{"formula": "BiScO4", "sg": "#65", "xc": "r2SCAN meta-GGA", "frequency of the most intense IR-active phonon [cm-1]": 360, "integrated molar absorption coefficient of the strongest IR band [km/mol]": 2083, "total IR intensity [km/mol]": 6086, "max. polar LO freq. [cm-1]": 709}
{"formula": "MgCrV3S8", "sg": "R3m", "xc": "r2SCAN meta-GGA", "remark": "has imaginary modes; without LO-TO splitting", "ω_max(Γ) [cm-1]": 423}
{"formula": "stillwellite-type PrGeBO5", "sg": "#144", "case": "at T = 300 K", "xc": "r2SCAN meta-GGA", "phonon frequency below which 50% of the heat is carried [cm-1]": 58, "phonon frequency below which 90% of the heat is carried [cm-1]": 295}
{"formula": "pucherite (BVO)", "xc": "r2SCAN meta-GGA", "mean phonon frequency ⟨ω⟩ for Bi atoms [cm-1]": 86, "mean phonon frequency ⟨ω⟩ for V atoms [cm-1]": 398, "mean phonon frequency ⟨ω⟩ for O atoms [cm-1]": 406}
{"formula": "CoGa3", "sg": "#136", "xc": "r2SCAN meta-GGA", "intraband plasma frequency Ωp [eV]": 2.5, "square root of the mean-square Fermi velocity [×10⁶ m/s]": 0.44, "N_↑(EF) + N_↓(EF) [per eV per atom]": 0.19, "total e–ph coupling constant": 0.43, "electron–phonon transport coupling constant λtr": 0.43, "energy below which phonons contribute 50% of the transport coupling constant λtr [meV]": 10}
{"formula": "orthorhombic cesium perchlorate", "case": "n-type conduction", "xc": "HSE06+SOC", "Seebeck coefficient α for a doping density of 1e+18/cm³ at 300 K [μV/K]": -410, "Seebeck coefficient α for a doping density of 1e+19/cm³ at 300 K [μV/K]": -218, "Seebeck coefficient α for a doping density of 1e+20/cm³ at 300 K [μV/K]": -71}
{"formula": "Bi3O4Cl", "sg": "#15", "case": "at T = 300 K", "xc": "r2SCAN meta-GGA", "v_median of heat carriers along the axis of smallest κ [km s⁻¹]": 0.98, "median lifetime of the phonons responsible for heat conduction along the hardest heat-flow direction [ps]": 8.8}
{"formula": "sodium chlorate (NaClO3)", "sg": "#198", "case": "n-type conduction", "xc": "r2SCAN+SOC", "remark": "The electrons are so heavy that they may hop rather than move in bands, which the calculation assumes", "Seebeck coefficient α for a doping density of 1e+18/cm³ at 900 K [μV/K]": -887, "Seebeck coefficient α for a doping density of 1e+19/cm³ at 900 K [μV/K]": -688, "Seebeck coefficient α for a doping density of 1e+20/cm³ at 900 K [μV/K]": -490, "Seebeck coefficient α for a doping density of 1e+21/cm³ at 900 K [μV/K]": -291}
{"formula": "bromine nitrate (NO3Br)", "sg": "#19", "case": "n-type conduction", "xc": "HSE06+SOC", "Seebeck coefficient α for a doping density of 1e+18/cm³ at 300 K [μV/K]": -645, "Seebeck coefficient α for a doping density of 1e+19/cm³ at 300 K [μV/K]": -447, "Seebeck coefficient α for a doping density of 1e+20/cm³ at 300 K [μV/K]": -252, "Seebeck coefficient α for a doping density of 1e+21/cm³ at 300 K [μV/K]": -94}
{"formula": "Rb4ThO4", "sg": "#12", "case": "at T = 300 K", "xc": "r2SCAN meta-GGA", "κ-weighted median phonon group velocity for transport along the most conductive direction [km s⁻¹]": 1.6, "median τ of heat-carrying phonons along the κ_max direction [ps]": 8.0}
{"formula": "RuSbAs", "sg": "#31", "xc": "r2SCAN meta-GGA", "remark": "signs depend on the cell's orientation", "ionic Pockels tensor component r13^ion [pm/V]": -0.46, "ionic Pockels tensor component r33^ion [pm/V]": -0.44, "ionic Pockels tensor component r51^ion [pm/V]": 0.09, "ionic Pockels tensor component r23^ion [pm/V]": -0.61, "ionic Pockels tensor component r42^ion [pm/V]": -0.12}
{"formula": "rock-salt yttrium monophosphide", "sg": "#225", "case": "hole-type charge carriers", "xc": "r2SCAN+SOC", "remark": "The undoped crystal's own electrons and holes change the coefficient by 10 μV/K or more up to 10²⁰ per cm³ at 300 K, up to 10²⁰ at 600 K and up to 10²¹ at 900 K, and the second set's often at heavier doping and lower temperature too. Those values, of which some even have their sign reversed, hang on the overlap, and on giving electrons and holes the same relaxation time. r2SCAN can close a real gap. HSE06 gives these bands no gap", "maximum power factor divided by relaxation time at 300 K [×10¹⁰ W/(m K² s)]": 2.6, "maximum power factor divided by relaxation time at 600 K [×10¹⁰ W/(m K² s)]": 8.0, "maximum power factor divided by relaxation time at 900 K [×10¹⁰ W/(m K² s)]": 14}
{"formula": "Ca3InN3", "sg": "Cmcm", "xc": "r2SCAN meta-GGA", "low-frequency dielectric constant": 17.5}
{"formula": "KNdSiS4", "sg": "P21", "case": "at 600 K", "xc": "r2SCAN+rVV10", "intragranular κ_lat along the a axis (grain size 100 nm) [W m⁻¹ K⁻¹]": 0.61, "b-axis κph within one 100 nm crystallite [W m⁻¹ K⁻¹]": 0.65, "κL along c in a single 100 nm grain [W m⁻¹ K⁻¹]": 0.39}
{"formula": "SrCa3Sn4O12", "sg": "Pm", "case": "electrons", "xc": "HSE06+SOC", "maximum power factor divided by relaxation time at 300 K [×10¹⁰ W/(m K² s)]": 2.6, "maximum power factor divided by relaxation time at 600 K [×10¹⁰ W/(m K² s)]": 7.2, "maximum power factor divided by relaxation time at 900 K [×10¹⁰ W/(m K² s)]": 13}
{"formula": "half-Heusler ErNiSb", "case": "at T = 600 K", "xc": "r2SCAN meta-GGA", "cubic anharmonic force as a percentage of the harmonic force at classical thermal displacements": 19, "percentage of the inverse lifetime of heat-carrying phonons due to four-phonon collisions": 12, "coherence contribution to lattice thermal conductivity in percent": 2}